Formula	Symmetry	Case	Theory	Remark	Result
Hf<sub>2</sub>AsTe<sub>2</sub>	R-3m	temperature: 1300, phases: crystal	r2SCAN+rVV10	-	mean atomic volume of the crystalline phase from first-principles MD at 1300 K 26.91 Å3/atom
(10-12) HfTiAl surface	P-3m1	-	r2SCAN meta-GGA	perhaps lowered by a distortion	surface energy σ 1.93 J/m2
In<sub>5</sub>Bi<sub>3</sub>	I4/mcm	-	r2SCAN+rVV10	-	average volume per atom 28.2 Å3/atom
TiVO<sub>3</sub>	R3c	-	r2SCAN meta-GGA	-	compression modulus 213 GPa
(1 1 1) Nb<sub>2</sub>MoB<sub>2</sub> surface	P4/mbm	-	r2SCAN meta-GGA	-	surface energy σ 3.45 J/m2
TiNF	Pmmn	temperature: 300, carriers: electrons, doping: 19	r2SCAN meta-GGA	-	thermoelectric power factor (PF) anisotropy ratio, best/worst axis, with electron doping optimised for the best axis (AMSET, T = 300 K) 1000; maximum figure of merit zT under electron doping at 300 K using an assumed lattice thermal conductivity 0.44; electron deformation potential 2.5 eV; electronic contribution to the dielectric constant as entered in AMSET 7.7
SnGe<sub>11</sub>N<sub>16</sub>	Pm	-	r2SCANh	-	calculated band gap with SOC 3.29 eV; ρ 5.40 g/cm³
(1 0 0) Ca<sub>3</sub>Ti<sub>2</sub>O<sub>7</sub> surface	Cmc2<sub>1</sub>	-	r2SCAN meta-GGA	-	ionization potential 4.63 eV
Ti<sub>10</sub>WMoC<sub>6</sub>	Cm	spin-restricted	r2SCAN meta-GGA	-	average volume per atom 12.9 Å3/atom
La<sub>6</sub>Ir<sub>2</sub>Pt	P-31m	-	r2SCAN meta-GGA	-	ρ 7.70 g/cm³; energy relative to competing phases 33 meV atom⁻¹; cohesive energy (E<sub>coh</sub>) 5.56 eV atom⁻¹; total density of states (TDOS) at E<sub>F</sub> 0.75 per eV per atom
double perovskite Sr<sub>2</sub>InReO<sub>6</sub>	-	-	r2SCAN meta-GGA	-	maximum on-site magnetic moment 0.91 Bohr magnetons; μ_0M_s 0.18 T; E(lowest non-FM order) − E(FM) 8 meV per magnetic atom
(0 1 0) Sc<sub>6</sub>TcPd<sub>5</sub> surface	Cmmm	-	r2SCAN meta-GGA	-	surface energy σ 1.27 J/m2
Rb<sub>2</sub>GeTeO<sub>6</sub>	R3	-	r2SCAN meta-GGA	-	average volume per atom 15.5 Å3/atom
(11-20) Mn<sub>6</sub>Si<sub>2</sub>B surface	P-62m	-	r2SCAN meta-GGA	-	surface energy σ 1.94 J/m2
Ta<sub>8</sub>Os	R-3	-	r2SCAN meta-GGA	-	ρ 17.30 g/cm³; energy relative to competing phases 12 meV atom⁻¹; cohesive energy (E<sub>coh</sub>) 8.13 eV atom⁻¹; total density of states (TDOS) at E<sub>F</sub> 0.96 per eV per atom
(21-32) SrPd<sub>3</sub>Cu<sub>2</sub> surface	P6/mmm	-	r2SCAN+rVV10	-	work function Φ 3.96 eV
Cs<sub>2</sub>HfO<sub>3</sub>	Cmcm	-	DD-RSH-CAM with spin-orbit coupling	-	calculated difference between the lowest direct and fundamental band gaps (E<sub>dir</sub> − E<sub>g</sub>) in DD-RSH-CAM 0.02 eV
LiNi<sub>2</sub>Cu<sub>3</sub>	R-3m	-	r2SCAN meta-GGA	-	ρ 7.92 g/cm³; energy relative to competing phases 34 meV atom⁻¹; cohesive energy (E<sub>coh</sub>) 3.75 eV atom⁻¹; total density of states (TDOS) at E<sub>F</sub> 0.48 per eV per atom
(1 1 1) ZnCr<sub>2</sub>O<sub>4</sub> surface	Fd-3m	-	r2SCAN meta-GGA	-	surface energy σ 2.13 J/m2
Mg3SnV16O36	I4	-	r2SCAN+U	-	maximum on-site magnetic moment 0.71 Bohr magnetons; μ_0M_s 0.00 T; E(lowest non-FM order) − E(FM) -3 meV per magnetic atom
CdZnTe<sub>2</sub>	C2/m	-	r2SCAN meta-GGA	-	heat of formation -0.32 eV atom⁻¹
Zr<sub>3</sub>Ge<sub>2</sub>	P4/mbm	-	DFT (PBEsol)	-	heat of formation -0.91 eV atom⁻¹
Ca<sub>2</sub>HfO<sub>4</sub>	Pbam	-	r2SCAN+rVV10, averaged at 300 K	-	⟨m<sub>h</sub>*⟩ 2.70 m₀
Fe<sub>5</sub>Co<sub>4</sub>	I4/mmm	-	r2SCAN meta-GGA	-	magnetic moment per atom 2.39 Bohr magnetons per atom